indium gallium oxide (amorphous, 2 In per 1 Ga), O atom (bonded to 4 In at 2.09 to 2.52 Å), defect-free, quenched sample 3 / r2SCAN with semicore states (remark: such values missed their lab check; a learned potential made the glass) / quadrupole coupling C_Q of ¹⁷O: 3.34 MHz
cubic GaAs, vacancy–Si complex (v_Ga–Si_Ga), charge -1, spin 1/2, about C1 symmetry, nucleus: As with 4 Ga at 2.45 to 2.47 Å, 4.09 Å from the atom with the most spin / r2SCAN on HSE06 geometries / quadrupole coupling eQVzz/h of ⁷⁵As: 9.59 MHz / net spin on the atom (in its Voronoi cell): 0.035 electrons
4H-SiC (P6_3mc), Cl–Al complex (Cl_C–Al_Si), 4H polytype, charge +2, on the Si site with 4 C at 1.88 to 1.89 Å and the C site with 4 Si at 1.89 Å, atom: C with 3 Si at 1.85 to 1.88 Å and 1 Al at 1.91 Å, 1.9 Å from the defect / r2SCAN / Bader charge of C (ground state): -2.79 e / change in the Bader charge of C (from the perfect crystal): -0.06 e
carbon on the oxygen site with added hydrogen near the interface of a-SiO2 on a-InGaZnO4, 1.7 Å into the amorphous InGaZnO4 from interface 1 / HISS (remark: one site in one model; includes a wider rearrangement of the stack; an unsure charge correction; the passivant doesn't stay bonded at the defect; not checked against measurements) / binding energy (positive if bound) relative to a free H atom (charge +4 before and after): 0.90 eV
wurtzite GaN (P63mc), vacancy of Ga next to interstitial F, net spin 1 μB at charge +1 and 2 μB at charge 0 / HSE06 (remark: the spin is unsure; may be a broken-symmetry spin state; the same atoms are lower as another defect) / mass-weighted displacement ΔQ between the charge states (+1/0): 2.00 amu^½ Å / largest displacement of an atom between the charge states (+1/0): 0.20 Å
GaAl3P4 (P-43m), Fe incorporated on the Ga sublattice (Fe_Ga), an ordered alloy / r2SCAN with HSE06 band edges (remark: this method missed its lab check) / highest stable charge: 0.00 e / lowest stable charge: -1 e
SiH3Cl adsorbed on Si-terminated tetragonal MoSi2(112) precovered with 3.6 (Cp) per nm², 1.65 nm² cell / optB88-vdW//rev-vdW-DF2 (remark: the same calculation in rev-vdW-DF2 missed its lab check on clean surfaces; the search may have missed a lower arrangement of the layer) / adsorption energy (negative if bound): -0.40 eV
Al(CH3)F2 adsorbed on Pt(111) / detailed balance with unit sticking on rev-vdW-DF2 (remark: this method missed its lab check on binding energies; a bond is so stretched that an adsorbate may be little more than its pieces) / log10 of the desorption rate constant in s⁻¹ (200 °C): -0.8 / log10 of the desorption rate constant in s⁻¹ (300 °C): 2.2 / log10 of the desorption rate constant in s⁻¹ (400 °C): 4.3
WSi2 (I4/mmm), Cl migration by the interstitial mechanism / RPBE on rescaled r2SCAN geometries (remark: not checked against measurements) / migration barrier for diffusion within the (001) plane (without zero-point energy): 1.61 eV / migration barrier for diffusion within the (001) plane (with zero-point energy from r2SCAN): 1.59 eV
clean (111) surface of rhodium, Cl atom (bonded to W, and to Rh of the surface) of intact adsorbed WOCl4, coverage 1.01 per nm² / RPBE ΔSCF on r2SCAN+rVV10 geometries (remark: its lab check passed, but had no case like this; partly dissociated, with a bond stretched by over 18%; at best metastable, as a reacted form is lower) / core-level Cl 2p3/2 binding energy (from the Fermi level, calibrated to one measured line): 198.95 eV
Ta-site Be in amorphous Ni50Ta50, mean over sites / r2SCAN (remark: not checked against measurements; a learned potential made the glass; some hops differ from the host atom's; only 2 sites gave a value; sites were chosen for an easy hop of the host's atom) / binding energy to a neighbouring Ta vacancy (positive if they attract): -0.43 eV
bare amorphous HfO2, etch step *Hf + *OH + HF(g) → *Hf-F + H2O(g) (HF turning OH into H2O; once the site has reacted with 1 HF), 1.19 nm² cell / HSE06-D3(BJ)//r2SCAN+rVV10 (remark: not checked against measurements; a higher saddle may lie on the way; one patch of a glass that a learned potential made) / overall barrier (largest rise from any state to a later one, desorption included): 0.51 eV
amorphous In-Ga-Zn oxide (In:Ga:Zn = 2:3:1), O atom (neighbours Ga at 1.87 Å (which has 4 O), Ga at 1.90 Å (5 O), In at 2.16 Å (3 O); 2.65 Å from the defect) at an O vacancy with one H 2.3 Å away (charge 0; as H on metal; the missing O was bonded to 2 In and 1 Ga; the metals nearest to the vacant site are Ga at 1.7 Å, In at 1.8 Å, In at 2.5 Å, Ga at 2.9 Å and Zn at 3.1 Å) / HSE06 on r2SCAN geometries (remark: a learned potential made the glass; this form is never the stable one in HSE06) / net s spin on the atom (in its PAW sphere): 0.007 electrons / net p spin on the atom (in its PAW sphere): 0.034 electrons
loss of one O atom from adsorbed HCHO to the Mo(110) surface, leaving CH2* and O*, at an oxygen precoverage of 10.7 atoms per nm², 1.12 nm² cell / r2SCAN+rVV10//rev-vdW-DF2 (remark: the same calculation in rev-vdW-DF2 missed its lab check on clean surfaces' barriers; the layer has a lower arrangement that the search missed; any barrier to entering the layer is left out) / energy of the transition state relative to the gas-phase reactant: -1.31 eV
amorphous mixed oxide of indium, gallium and zinc in the atomic proportions 5:1:3, O atom (bonded to 2 In and 1 Ga; 3.36 Å from the defect) at an O vacancy (charge 0; the missing O was bonded to 3 In and 1 Zn; nearest metals Zn at 1.7 Å, In at 2.0 Å, In at 2.2 Å, In at 2.8 Å and Zn at 3.0 Å) / r2SCAN (remark: such values missed their lab check; a learned potential made the glass; it may ionize in a larger cell) / quadrupole coupling C_Q of ¹⁷O: 6.01 MHz / field-gradient asymmetry η: 0.37
GaF3 (01-12) facet at its site of sixfold coordination, reaction Ga* + 3 F* + 3 HCOOH(g) → Ga vacancy + Ga(HCOO)3(g) + 3 HF(g) at a top Ga atom (originally bonded to 6 F), 2.01 nm² cell / ωB97M-V//r2SCAN+rVV10 (remark: r2SCAN+rVV10 missed its lab check on which materials etch) / overall reaction energy per atom removed: 3.74 eV
hydrolytic cleavage of the silicon–oxygen bond of the low-k organosilicate model compound Si(CH3)(OH)2-OSiH3 by H3O⁺ in aqueous acid, no further explicit waters, etchant at 1 mol/L, associative path / PBE0-D3(BJ)/SMD//B3LYP-D4 (remark: this method missed its lab check; the change with temperature is unreliable; with so few waters the barrier may be far off) / log10 of the Eyring rate per bond in s⁻¹ (80 °C, 1 mol/L of etchant): 1.1 / log10 of the Eyring rate per bond in s⁻¹ (160 °C, 1 mol/L of etchant): 3.4
diffusion of C toward the bulk at the stepped Ru(10-15) surface, 1.0 C atoms/nm², from its most stable site on the surface to that up to 2.15 Å deep / BEEF-vdW on rescaled rev-vdW-DF2 geometries (remark: the same calculation in rev-vdW-DF2 missed its lab check; a lower route may have been missed) / overall barrier (without zero-point energy): 0.82 eV
Al/V co-doped tetragonal Hf0.5Zr0.5O2 (P42/nmc) with 9.38% Al and 9.38% V on the cation sites, stress-free, one quasi-random Hf13Zr13Al3V3O64 cell / r2SCAN+rVV10 (remark: the tetragonal cell is distorted, and is tetragonal only on average) / mean Bader charge of Al: 2.59 e / mean Bader charge of Hf: 2.73 e / mean Bader charge of Zr: 2.69 e / mean Bader charge of V: 2.36 e / mean Bader charge of O: -1.33 e
gallium zinc oxide (amorphous, 1 Ga per 5 Zn), O atom (bonded to 4 Zn; 2.79 Å from the defect) at interstitial H (charge -1; as H on metal; nearest metals Zn at 1.7 Å, Zn at 1.7 Å, Zn at 2.2 Å, Zn at 2.8 Å and Zn at 3.4 Å) / HSE06 on r2SCAN geometries (remark: such values missed their lab check; a learned potential made the glass; usually not the lowest form at this charge) / quadrupole coupling C_Q of ¹⁷O: -1.89 MHz
monoclinic ZrO2 (P21/c), Ge on Zr's site next to interstitial F, charge 0, spin 1/2, about C1 symmetry, nucleus: Zr with 8 O at 2.05 to 2.38 Å, 2.23 Å from the atom with the most spin / HSE06 (remark: a lower, rearranged state exists; the isotropic part is numerically unsure by about 3 MHz; the isotropic part lacks core polarization) / isotropic ⁹¹Zr hyperfine coupling a: 13.4 MHz
α-Al2O3 (R-3c), La on Al's site next to Zr on Al's site, charge -1, spin 1, about C1 symmetry, nucleus: Al with 6 O at 1.83 to 2.03 Å, 3.53 Å from the atom with the most spin / DD-PBE0 on HSE06 geometries / quadrupole coupling eQVzz/h of ²⁷Al: -8.05 MHz / net spin on the atom (in its Voronoi cell): 0.004 electrons
Si vacancy with 3 N in place of 3 C beside it near the interface of nitrided SiO2 on the polar faces of 4H-SiC, 3.2 Å into the 4H-SiC from interface 1, the Si face, (0001), of 4H-SiC against nitrided SiO2 / r2SCAN (remark: one site in one model; the same calculation in HSE06 missed its lab check) / transition level above valence band of 4H-SiC (+1/0): 1.03 eV / transition level above valence band of 4H-SiC (0/-1): 1.18 eV
amorphous mixed oxide of indium, gallium and zinc in the atomic proportions 10:1:1, O atom (bonded to 3 In; 3.36 Å from the defect) at an O vacancy (charge 0; the missing O was bonded to 3 In and 1 Zn; nearest metals In at 2.1 Å, In at 2.1 Å, Zn at 2.6 Å, In at 2.9 Å and Zn at 3.7 Å) / r2SCAN (remark: not checked against measurements; a learned potential made the glass; with the core hole its sign may differ) / initial-state O 1s binding-energy shift (relative to its element's mean in the defect-free film): -0.47 eV / initial-state O 1s binding-energy shift (relative to the same atom without the defect): -0.01 eV